compound & symmetry & system & theory & (0/-2) thermodynamic transition level above the valence band edge [eV] & (0/-2) thermodynamic transition level below the conduction band edge [eV] \\
\hline
Be1 Hg1 Te2 & I-42d & mercury vacancy & HSE06 & 0.26 & 1.65 \\